At the r2SCAN meta-GGA level, the Si_Mo–F_Mo pair (with F off-center) in molybdenum (#229) (supercell, N_sites = 108) (remark: not checked against measurements; may include binding to the vacancy beside F; only an order of magnitude, with no vibrational entropy) shows a log₁₀ Keq for the pairing reaction X + Y ⇌ XY at 100 °C (dilute limit, concentrations normalized per host atom) of 5.0 and a log₁₀ Keq for the pairing reaction X + Y ⇌ XY at 400 °C (dilute limit, concentrations normalized per host atom) of 3.0.

At the r2SCAN meta-GGA level, a pair of substitutional aluminum (replacing rhodium) and interstitial nitrogen atoms in rhodium (#225) (supercell, N_sites = 108) (remark: not checked against measurements; only an order of magnitude, with no vibrational entropy) shows a log₁₀ Keq for the pairing reaction X + Y ⇌ XY at 100 °C (dilute limit, concentrations normalized per host atom) of 2.7 and a log₁₀ Keq for the pairing reaction X + Y ⇌ XY at 400 °C (dilute limit, concentrations normalized per host atom) of 2.1.